DFT results

[r2SCAN+rVV10] Bi5In (Cmmm): interband ε2 (0.5 eV) = 142, interband ε2 (0.75 eV) = 94, interband ε2 (1 eV) = 73, interband ε2 (1.25 eV) = 62, interband ε2 (1.5 eV) = 45, interband ε2 (2 eV) = 24
[r2SCAN+rVV10] SrPd2Bi (R-3m): interband ε2 (3 eV) = 7.1, interband ε2 (5 eV) = 5.5
[DFT-r2SCAN] Ir2Nb3Ti3 (R32): interband ε2 (3 eV) = 15, interband ε2 (5 eV) = 13
[DFT-r2SCAN] HgZr3 (Pm-3n): interband ε2 (0.5 eV) = 58, interband ε2 (0.75 eV) = 87, interband ε2 (1 eV) = 62, interband ε2 (1.25 eV) = 44, interband ε2 (1.5 eV) = 46, interband ε2 (2 eV) = 21
[DFT-r2SCAN] CoMgSi3 (Cmmm): interband ε2 (3 eV) = 14, interband ε2 (5 eV) = 12
[DFT-r2SCAN] BeRuTa (P-62m): interband ε2 (3 eV) = 25, interband ε2 (5 eV) = 14
[DFT-r2SCAN] BaFe2Ga9 (P6/mmm): interband ε2 (3 eV) = 22, interband ε2 (5 eV) = 9.0
[DFT-r2SCAN] FeMoV2 (P4/mmm): interband ε2 (3 eV) = 25, interband ε2 (5 eV) = 11